5-atom Cu nanocluster on β-Si₃N₄(101̄0) whose surface holds 4.5 NH₂ and 4.5 NH per nm², lowest form found, unreacted with the surface
functional: r2SCAN+rVV10
remark: this method missed its lab check; may include a change of the surface itself
cluster binding energy per atom vs. separated adatoms on the surface (positive = bound): 1.30 eV

a 6-atom Ru cluster on hydroxylated α-Al2O3(0001), with 15.3 bridging OH per nm², lowest form found, unreacted with the surface
functional: r2SCAN+rVV10
remark: this method missed its lab check; rests on an intact structure that is metastable against reacting with the surface
cluster binding energy per atom vs. separated adatoms on the surface (positive = bound): 2.71 eV

4-atom Mo cluster on the bare TiN(100) surface, lowest form found, unreacted with the surface
functional: GGA-PBEsol
remark: the same calculation in r2SCAN+rVV10 missed its lab check; a cluster changed between flat and heaped in this method
cluster binding energy per atom vs. separated adatoms on the surface (positive = bound): 2.25 eV
binding energy of one atom to the rest of the adsorbed cluster, relative to an isolated adatom (positive if bound): 3.83 eV
formation energy per atom with respect to bulk metal: 1.97 eV
per-atom atomisation energy of the adsorbed cluster into gas-phase atoms, leaving the clean slab: 5.14 eV
fragmentation energy, N → 2 + 2 atoms, both fragments adsorbed: 3.32 eV

Mg2 supported on H-capped Si(111), with a single H atom per top-layer Si atom, lowest form found, unreacted with the surface
functional: HSE06+D3(BJ)//r2SCAN+rVV10
remark: the same calculation in r2SCAN+rVV10 missed its lab check
cluster binding energy per atom vs. separated adatoms on the surface (positive = bound): 0.12 eV
binding energy of one atom to the rest of the adsorbed cluster, relative to an isolated adatom (positive if bound): 0.25 eV
per-atom atomisation energy of the adsorbed cluster into gas-phase atoms, leaving the clean slab: 0.42 eV

Mo_3 on single-layer WSe₂, lowest form found, unreacted with the surface
functional: GGA-PBEsol
remark: the same calculation in r2SCAN+rVV10 missed its lab check
cluster binding energy per atom vs. separated adatoms on the surface (positive = bound): 2.38 eV
formation energy per atom with respect to bulk metal: 3.79 eV
per-atom atomisation energy of the adsorbed cluster into gas-phase atoms, leaving the clean slab: 3.33 eV

Ru_4 cluster adsorbed on Mo(110), lowest form found, unreacted with the surface
functional: r2SCAN+rVV10
remark: this method missed its lab check
cluster binding energy per atom vs. separated adatoms on the surface (positive = bound): 0.09 eV
binding energy of one atom to the rest of the adsorbed cluster, relative to an isolated adatom (positive if bound): 0.18 eV
formation energy per atom with respect to bulk metal: 0.37 eV
per-atom atomisation energy of the adsorbed cluster into gas-phase atoms, leaving the clean slab: 6.30 eV
fragmentation energy, N → 2 + 2 atoms, both fragments adsorbed: 0.42 eV

Al_6/WC(0001)-W (clean surface, W-terminated), lowest form found, unreacted with the surface
functional: r2SCAN+rVV10
remark: this method missed its lab check; a much lower form may have been missed; a larger cell may hold a lower, longer shape
cluster binding energy per atom vs. separated adatoms on the surface (positive = bound): 1.12 eV
binding energy of one atom to the rest of the adsorbed cluster, relative to an isolated adatom (positive if bound): 1.77 eV
formation energy per atom with respect to bulk metal: -0.78 eV
per-atom atomisation energy of the adsorbed cluster into gas-phase atoms, leaving the clean slab: 4.52 eV
fragmentation energy, N → 4 + 2 atoms, both fragments adsorbed: 2.01 eV
fragmentation energy, N → 3 + 3 atoms, both fragments adsorbed: 1.44 eV

a 2-atom Sb cluster on monolayer h-BN, lowest form found, unreacted with the surface
functional: GGA-PBEsol
remark: the same calculation in r2SCAN+rVV10 missed its lab check
cluster binding energy per atom vs. separated adatoms on the surface (positive = bound): 1.75 eV
binding energy of one atom to the rest of the adsorbed cluster, relative to an isolated adatom (positive if bound): 3.50 eV
per-atom atomisation energy of the adsorbed cluster into gas-phase atoms, leaving the clean slab: 1.80 eV